Computed values

Task: estimate the r2SCAN result for a Zr-for-Hf substitution (3-fold site) in ordered Hf$_{2}$BiSb$_{0.5}$P$_{0.5}$ (space group P$\bar{3}$m1) (6.25% Zr-doped).
Answer: density of states within about 0.4 eV of the Fermi energy 0.298 states/eV per atom

Q: What does r2SCAN give for a neutral Ca-on-Pd antisite in Ca2RhPdN (space group P4/mmm) (40-atom cell) (remark: doubtful: the result may have an error that comes from the set-up or the analysis)?
A: The average outward breathing displacement of the defect's nearest neighbours is 0.024 Å.

Q: What does r2SCAN give for the (001) face of In$_{2}$RhLa (space group Cmcm) (4.0 Å slab)?
A: The surface energy γ is 1.24 J/m^2.

Q: What does PBEsol give for ordered Ba$_{0.8}$Sr$_{0.2}$Au (space group P4/mmm)?
A: The ΔH$_{f}$ is -0.66 eV per atom.

Task: estimate the TM result for Ni$_{2}$SrGe (space group P6$_{3}$/mmc).
Answer: density of states within about 0.4 eV of the Fermi energy 0.623 states/eV per atom

Task: estimate the r2SCAN+rVV10 result for a Be-for-Ni substitution in wolframite-type MoNiO$_{4}$ (space group P2/c) (substituted fraction x = 1/4) (remark: not the ground state).
Answer: total magnetization of the cell 6 Bohr magnetons and largest atomic spin magnetic moment 1.652 Bohr magnetons

Q: What does LDA give for Hf substituting for Ti in Heusler TiPd2Al (space group Fm-3m) (1 in 8)?
A: The density of states within about 0.4 eV of the Fermi energy is 0.743 states/eV per atom.

Q: What does PBEsol+SOC give for the (010) surface of CrRu2 (space group Pnma) (4.0 Å film)?
A: The density of states within about 0.2 eV of the Fermi energy is 1.234 states/eV per atom, the largest atomic spin magnetic moment is 1.519 Bohr magnetons and the largest magnitude of the atomic orbital moment μ$_{L}$ is 0.020 Bohr magnetons.

Task: estimate the HSE06 result for W$_{2}$TaB$_{4}$ (space group Immm).
Answer: density of states within about 0.4 eV of the Fermi energy 0.265 states/eV per atom

Q: What does r2SCAN give for Sc6Zn4CdSi (space group Cmmm)?
A: The ΔH$_{f}$ is -0.45 eV per atom.

Q: What does r2SCAN+rVV10 give for Sn substituting for Ga (next to 8 Ga and 4 Hf) in HfZrGa6 (space group P4/mmm) (1 in 24) (remark: doubtful)?
A: The substitution energy E$_{sub}$ is 1.11 eV.

Task: estimate the HSE06 result for IrTiO$_{4}$ (space group I4$_{1}$md).
Answer: mean atomic volume 10.5 Å3/atom

Task: estimate the HSE06 result for ordered MgAs$_{0.75}$P$_{1.25}$ (space group P1).
Answer: mean atomic volume 24.4 Å3/atom

Task: estimate the r2SCAN result for ZnSi2O5 (space group Cmcm) (remark: doubtful).
Answer: orientationally averaged effective hole mass (harmonic average) 3.443 m_e

Task: estimate the PBEsol result for NiHfSi (space group F$\bar{4}$3m).
Answer: unit-cell edge length a 5.720 Å, density ρ 9.413 g cm⁻³, mean nearest-neighbour distance 2.477 Å and Hf–neighbour distance averaged over the 4 closest atoms 2.477 Å

Q: What does rMS-RPBEl give for a neutral Co vacancy in CoCuAl (space group P21/m) (24-atom cell, from the pure elements) (remark: doubtful: it includes the strain energy of another functional's geometry)?
A: The formation energy is 1.23 eV.